| formula | space group | case | theory | remark | result |
|---|---|---|---|---|---|
| fluorinated α-Al2O3(0001), with 15.3 F per nm² | - | reaction AlBr3* → Al vacancy + AlBr3(g) at a top Al atom (originally bonded to 3 O and 3 F), 1.37 nm² cell | RPBE//r²SCAN+rVV10 | not checked against measurements | ΔE_des of the etch product -0.28 eV |
| α-cristobalite SiO2(101) surface with 2.4 trimethylsiloxy and 2.4 OH groups per nm² | - | band of the symmetric C-H stretch of CH3 bonded to Si (12 modes per cell), cell area 1.6 nm² | DFT (PBEsol) | such values missed their lab check in r2SCAN+rVV10; one of several forms of this termination | harmonic freq. (intensity-weighted avg.) 2953 cm-1 |
| Ir(111) at a terrace loading of 1.0 Br/nm² | - | etch step *IrBr + *Br → IrBr2(g) (the Ir is an adatom, and takes Br from the terrace), 1.02 nm² surface cell | rev-vdW-DF2//r²SCAN+rVV10 | not checked against measurements; the open-shell product is less sure | E_rxn to the isolated products 4.91 eV; energy change on desorption of the gaseous product 4.74 eV |
| reaction Mo(N(CH3)2)4* + H* → Mo(N(CH3)2)3* + HN(CH3)2* on Si-terminated Mo3Si(110) | - | - | harmonic transition-state theory on RPBE//rev-vdW-DF2 | an adsorbed state has a lower form, perhaps behind a barrier; the program warned about an electronic state; only an estimate, as no saddle converged | log10 of the forward rate coefficient in s⁻¹ per surface site at 200 °C, for unit coverages of the reactants -1.9; log10 of the forward rate coefficient in s⁻¹ per surface site at 300 °C, for unit coverages of the reactants 0.8; log10 of the forward rate coefficient in s⁻¹ per surface site at 400 °C, for unit coverages of the reactants 2.8 |
| amorphous HfO2 with 6.7 OH per nm² | - | reaction O-H* + Hf(NMe2)4 → O-Hf(NMe2)3* + HNMe2 (Hf(NMe2)4 = tetrakis(dimethylamido)hafnium) at a full inhibitor layer of ethanol (bound by EtOH + OH* → C2H5O* + H2O; 5.9 per nm²), 1.19 nm² cell | HSE06-D3(BJ)//r²SCAN+rVV10 | not checked against measurements; a lower path may exist; from a constrained structure, not a true saddle; one patch of a glass that a learned potential made | energy of the transition state with respect to the separated reactants 3.44 eV; activation energy from the adsorbed state 4.36 eV; E_TS(inhibited) − E_TS(uninhibited), each at its best site 5.50 eV |
| lutetium monosilicide | Cmcm, no. 63 | lutetium-on-silicon antisite defect (LuSi) | RPBE + defect scattering theory | not checked against measurements | direction-averaged residual resistivity per atomic percent in the dilute limit 86.3 μΩ cm per at.% |
| β-Si3N4(0001) with 6.0 OH and 6.0 NH per nm² | - | (1-ethyl-1,4-cyclohexadiene)(ethylbenzene)ruthenium adsorbed, 1.50 nm² cell, gas at 10 Pa | transition-state theory on ωB97M-V//r²SCAN+rVV10 | not checked against measurements; the slab has a lower form | log10 of the fractional coverage of physisorbed or chemisorbed intact molecules in equilibrium with the gas at 250 °C, not counting reactions -5.6 |
| thermal ALD of NiSi2 on Si-terminated NiSi2(111) from Ni(tmeda)Cl2, then Si2Cl6, then H2 | - | doses: 10 Pa for 2 s then 100 Pa for 10 s then 100 Pa for 10 s, with 5 s purges, tmeda: tetramethylethylenediamine | a mean-field microkinetic model on RPBE//rev-vdW-DF2 (worse than guessing on published processes) | this model missed its lab check; growth from the precursor alone may be false; the model has no sink for the precursor's carbon, so any that stays limits growth; some by-products' volatility is assumed; the precursor may be bound too weakly, as this method favours another spin; saturation is unsure, as dense layers rebuild the surface; no growth of NiSi2; that may be false, as this functional puts deposition too far uphill | net Ni atom uptake per ALD cycle at 100 °C 0.00 atoms/nm²; net Si atom uptake per ALD cycle at 100 °C 0.00 atoms/nm² |
| first intermediate in the aqueous cleavage of the Ga-O bond of Ga(OH)2(H2O)-OGa(OH)2(H2O) (a cluster model of Ga2O3) by oxalic acid | - | 3 further explicit waters, etchant at 1 mol/L, a path on which the metal first binds the new group; at this point: with the bond whole and a new group other than water on the metal | ωB97M-V/SMD//B3LYP-D4 | - | Wiberg bond index of the Ga–O bond to the leaving group 0.46; IAO partial charge of the central Ga 1.34 e; charge of the departing O atom in the intrinsic atomic orbital basis -0.83 e |
| F_O in a-In2O3 | - | at an O position whose bonds to In were 2.06, 2.13, 2.21 and 2.44 Å long before the defect was created | HISS | a learned potential made the glass; not checked against measurements; one site in one model; the ion has left its site, so it's more like an interstitial near a neutral vacancy; includes a lasting rearrangement of the glass | (−1/+1) thermodynamic transition level below the conduction band edge -1.04 eV |
| clean TiN(100) surface | - | reaction MoCl5 → MoCl4* + Cl* at a full inhibitor layer of CF3COOH (bound by CF3COOH → C2O2F3* + ½ H2; 5.6 per nm²), less one molecule per cell,, 1.78 nm² supercell | r²SCAN+rVV10 | - | net Bader charge of the reacting Ti atom at the TS 1.98 e; net Bader charge of the reacting Mo atom at the TS 1.87 e; net Bader charge of the reacting Cl atom at the TS -0.61 e |
| monoclinic ZrO2(001) film on an amorphous SiO2 substrate | - | O atom (bonded to 2 Zr at 1.93 to 1.95 Å with an angle of 155°; 0.7 Å into the monoclinic ZrO2 from the interface) in a stack | HSE06 hybrid DFT | one small model of the interface | ground-state intrinsic atomic orbital charge q_IAO of O -0.69 e |
| reaction Co(tmeda)Cl2(g) + 3 Si2Cl6(g) → CoSi(s) + tmeda(g) + 5 SiCl4(g) | - | tmeda: tetramethylethylenediamine | ωB97M-V with measured sublimation enthalpies and rev-vdW-DF2's formation energy of the solid | this method missed its lab check | ΔH_rxn(298 K) -2.02 eV |
| silicon | - | substitutional platinum dopant (PtSi), charge -1, spin 1/2, about C1 symmetry, nucleus: Si with 4 Si at 2.34 to 2.36 Å, 3.86 Å from the atom with the most spin | DD-PBE0 on HSE06 geometries | not the lowest state that a search found; the ground state is unsure; the isotropic part lacks core polarization | isotropic part of the ²⁹Si hyperfine tensor -32.2 MHz; axial component b of the ²⁹Si hyperfine tensor (A∥ = a + 2b) -3.69 MHz |
| the reaction CHC(O)CH2O* → CH2C(CH)O* + O* on Cu(111) | - | - | harmonic transition-state theory on r²SCAN+rVV10//rev-vdW-DF2 | the same calculation in rev-vdW-DF2 missed its lab check on barriers | decadic logarithm of the forward rate coefficient in s⁻¹ at 200 °C 1.6; decadic logarithm of the forward rate coefficient in s⁻¹ at 300 °C 3.6; decadic logarithm of the forward rate coefficient in s⁻¹ at 400 °C 5.1; log10 of the backward rate constant in site⁻¹ s⁻¹ at 300 °C and unit coverages 6.4 |
| t-HfO2 (101) slab in vacuum (P42/nmc, 6 cation layers) | - | indexed on a 3.6 × 3.6 × 5.2 Å cell, bare, doped with 1 La for Hf and 1 interstitial H per 45 Å² cell, dopants in the second cation layer | r²SCAN+rVV10 | this method missed its lab check; the doped film is only metastable; the doped film is only metastable with the dopants in the middle | segregation energy E_seg relative to the centre of the film (negative if favourable) -0.840 eV per La |